Simulation summary

SrPbF4 in R-3m was studied in SevenNet-0 (machine-learned potential), where its Hill-averaged shear modulus G$_H$ equals 27.49 GPa, its VRH Young's modulus equals 71.81 GPa, its elastic tensor component C$_{11}$ equals 98.52 GPa, its elastic tensor component C$_{12}$ equals 43.60 GPa, its elastic tensor component C$_{13}$ equals 44.69 GPa and its elastic tensor component C$_{33}$ equals 92.27 GPa.
Within MACE-MPA-0 (machine-learned potential), Ti$_3$InO$_6$ in R3 is found to have a Hill-averaged shear modulus G$_H$ of 54.55 GPa, a VRH Young's modulus of 147.2 GPa, a maximum zone-centre vibrational frequency of the computational cell of 603.0 cm^-1 and a formation energy referenced to the R$\bar{3}$c phases of In$_2$O$_3$ and Ti$_2$O$_3$ of 21.52 meV per atom.
ZnSiCS in R3m was studied in PET-OMat-S (machine-learned potential), where its Hill-averaged shear modulus G$_H$ equals 88.57 GPa, its VRH Young's modulus equals 214.8 GPa, its elastic tensor component C$_{11}$ equals 252.0 GPa, its elastic tensor component C$_{12}$ equals 55.57 GPa, its elastic tensor component C$_{13}$ equals 45.55 GPa and its elastic tensor component C$_{33}$ equals 331.0 GPa.
Pd$_3$PtGeSi$_3$ in Pm was studied in PET-OMat-S (machine-learned potential), where its Hill-averaged shear modulus G$_H$ equals 55.43 GPa, its VRH Young's modulus equals 147.2 GPa, its maximum zone-centre vibrational frequency of the computational cell equals 369.0 cm^-1 and its formation energy referenced to the Pm phases of Pt$_4$GeSi$_3$ and Pd$_4$GeSi$_3$ equals -6.703 meV per atom.
Within PET-MAD-S 1.6 (machine-learned potential), CaMgZn$_2$Sn$_2$Se$_8$ in C2 is found to have a Hill-averaged shear modulus G$_H$ of 11.93 GPa, a VRH Young's modulus of 31.34 GPa, a maximum zone-centre vibrational frequency of the computational cell of 281.3 cm^-1, a polycrystalline Poisson's ratio ν (Hill average) of 0.313, a v$_L$ (polycrystal) of 3.160 km/s and a polycrystalline transverse sound velocity of 1.647 km/s.
Pt$_2$Co$_5$Ni in Immm was studied in EAM (force field), where its Hill-averaged shear modulus G$_H$ equals 57.52 GPa, its VRH Young's modulus equals 156.9 GPa, its maximum zone-centre vibrational frequency of the computational cell equals 283.7 cm^-1, its formation energy referenced to the Cmmm phases of PtNi$_3$ and PtCo$_3$ equals 0.282 meV per atom, its polycrystalline Poisson's ratio ν (Hill average) equals 0.364 and its v$_L$ (polycrystal) equals 4.544 km/s.
Within GGA-PBEsol, HfZrGeSiO8 in I-4 is found to have a Hill-averaged shear modulus G$_H$ of 100.4 GPa, a VRH Young's modulus of 264.3 GPa, an elastic tensor component C$_{11}$ of 429.1 GPa, an elastic tensor component C$_{12}$ of 192.1 GPa, an elastic tensor component C$_{13}$ of 148.3 GPa and an elastic tensor component C$_{33}$ of 344.6 GPa.
ZrTi$_3$Ge$_4$Si$_4$ in C222 was studied in PET-OMat-S (machine-learned potential), where its Hill-averaged shear modulus G$_H$ equals 85.63 GPa, its VRH Young's modulus equals 207.1 GPa, its maximum zone-centre vibrational frequency of the computational cell equals 368.8 cm^-1, its formation energy referenced to the F222 phases of TiGeSi and ZrGeSi equals 16.93 meV per atom, its polycrystalline Poisson's ratio ν (Hill average) equals 0.209 and its v$_L$ (polycrystal) equals 6.460 km/s.